* MgYLuNi9 (R3m): vdW-DF-cx (remark: doubtful: it includes the strain energy of another functional's geometry) energy of mixing ΔE_mix (reference states: MgY2Ni9 and MgLu2Ni9, both in space group R3m) -8.100 meV atom⁻¹